DFT results

amorphous 1:1:2 indium-gallium-zinc oxide, O atom (bonded to 1 In, 1 Ga and 2 Zn; 2.93 Å from the defect) at an O vacancy with one H 2.1 Å away (charge -1; as H on metal; the missing O was bonded to 2 Ga and 1 Zn; the metals nearest to the vacant site are Ga at 1.4 Å, Ga at 1.4 Å, Zn at 2.1 Å, In at 3.1 Å and Zn at 3.1 Å) by LAK on r²SCAN geometries (remark: such values missed their lab check; a learned potential made the glass; metals trap two of the electrons, and in HSE06 such forms are almost never as stable as charge +1; the sign means little, as η is near 1) => quadrupole coupling C_Q of ¹⁷O 1.93 MHz
clean Al(111), band of the Al-Cl stretch of Cl bonded to Al and Mo (3 modes per cell) at the reacting site after the step MoOCl4 → MoOCl3* + Cl*, A_cell = 1.1 nm² by GGA-PBEsol (remark: such values missed their lab check in r2SCAN+rVV10; the product may have lower forms) => harmonic wavenumber (intensity-weighted mean) 315 cm-1
β-Si₃N₄, titanium atom occupying a silicon lattice site neighboring a boron atom occupying a silicon lattice site, charge 0, spin 1/2, about Cs symmetry, nucleus: Si with 4 N at 1.73 to 1.76 Å, 3.21 Å from the atom with the most spin, mean of 2 alike by PBEsol on HSE06 geometries (remark: the isotropic part lacks core polarization) => isotropic ²⁹Si hyperfine coupling a 5.09 MHz, axial ²⁹Si hyperfine coupling b (A∥ = a + 2b) -0.42 MHz
amorphous InZnO_x (In/Zn = 1/3), O atom (neighbours Zn at 1.91 Å (which has 4 O), Zn at 1.93 Å (4 O), Zn at 1.97 Å (4 O), In at 2.27 Å (6 O); 3.56 Å from the defect) at an O vacancy holding one H (charge +1; as H on metal; the missing O was bonded to 1 In and 3 Zn; nearest metals In at 1.8 Å, Zn at 2.1 Å, Zn at 2.2 Å, Zn at 2.2 Å and In at 3.3 Å) by r²SCAN (remark: not checked against measurements; a learned potential made the glass; without the cell's charged background, about 0.2 eV higher per unit of positive charge; with the core hole its sign may differ) => initial-state O 1s binding-energy shift (relative to its element's mean in the defect-free film) -0.36 eV, initial-state O 1s binding-energy shift (relative to the same atom without the defect) -0.45 eV
Ge, tin at a substitutional site neighboring sulfur at a substitutional site, most favourable atomic arrangement for each defect charge by HSE => lowest principal value of the elastic dipole (positive if it expands the crystal) (charge 0) 0.2 eV, middle principal value of the elastic dipole (positive if it expands the crystal) (charge 0) 2.5 eV, highest principal value of the elastic dipole (positive if it expands the crystal) (charge 0) 13.5 eV
Ta₂N (P3̄1m, trigonal), vacancy-mediated iron diffusion, Ta-site substitutional–vacancy pair, vacancy also on the Ta site by RPBE on r²SCAN geometries (remark: the same calculation in r2SCAN missed its lab check) => activation energy of diffusion at a fixed vacancy concentration 2.73 eV
amorphous 2:1:1 indium-gallium-zinc oxide, H atom (neighbours Zn at 1.80 Å (which has 4 O), In at 1.98 Å (5 O), Zn at 2.07 Å (4 O), Zn at 2.17 Å (3 O); nearest O at 2.40 and 2.47 Å) at an O vacancy holding one H (charge -1; as H on metal; the missing O was bonded to 1 Ga and 2 Zn; nearest metals Zn at 1.6 Å, Ga at 1.6 Å, Zn at 2.6 Å, Zn at 2.7 Å and Zn at 3.4 Å) by r²SCAN (remark: such values missed their lab check, which had only other elements; a learned potential made the glass; it may ionize in a larger cell; metals trap two of the electrons, and in HSE06 such forms are almost never as stable as charge +1) => quadrupole coupling C_Q of ²H -0.025 MHz, field-gradient asymmetry η 0.13
amorphous InGaO_x (In/Ga = 1/2), Ga atom (bonded to 4 O at 1.83 to 1.89 Å), undefected host, quenched structure no. 5 by HSE06 on r²SCAN geometries (remark: such values missed their lab check; a learned potential made the glass; the sign means little, as η is near 1) => quadrupole coupling C_Q of ⁷¹Ga -18.7 MHz
beta-Ga₂O₃ (C2/m, monoclinic), rhenium atom occupying a gallium lattice site, Ga site, CN = 6 (O), d_avg = 2.00 Å, M = 1 μB (q = +3), 2 μB (q = +2) by HSE => mass-weighted displacement ΔQ between the charge states (+3/+2) 2.17 amu^½ Å, largest displacement of an atom between the charge states (+3/+2) 0.14 Å
MoN (Pnma, orthorhombic), scandium atom occupying a molybdenum lattice site, element-rich limits at μ_i = μ_i(pure element) or where a vacancy formation energy reaches zero, other compounds neglected by RPBE on r²SCAN geometries (remark: not checked against measurements; the perfect host can distort, which makes this less sure) => solution energy (Mo-rich, Sc from bulk Sc) -2.38 eV, solution energy (N-rich, Sc from bulk Sc) -2.82 eV
F-terminated amorphous HfO₂ (6.7 F nm⁻²), surface Hf atom (bonded to 7 O, and to F of the adsorbate; 3.7 Å below the adsorbate-free surface's top heavy atom) beside intact adsorbed ClF3, surface coverage 0.84 nm⁻² by HSE06 ΔSCF on r²SCAN+rVV10 geometries (remark: its lab check passed, but had no case like this; one small patch, and a learned potential made the glass; the surface is metastable, as it has a lower form; partly dissociated, with a bond stretched by over 18%; at best metastable, as a reacted form is lower; less sure for a transition metal in a compound) => core-level Hf 4f7/2 binding-energy shift (relative to the substrate's own line) 0.62 eV
Ru(NH₂)F₄ + NH₃ → Ru(NH₂)₂F₃ + HF (gas-phase protonolysis) by transition-state theory with Eckart tunneling on ωB97M-V//ωB97X-D3(BJ) (remark: this method missed its lab check on rates; overstated, as the saddle lies below the reactants) => log10 of the reaction probability per collision (100 °C, high-pressure limit) -0.2, log10 of the reaction probability per collision (200 °C, high-pressure limit) -1.0, log10 of the reaction probability per collision (300 °C, high-pressure limit) -1.6, log10 of the reaction probability per collision (400 °C, high-pressure limit) -2.0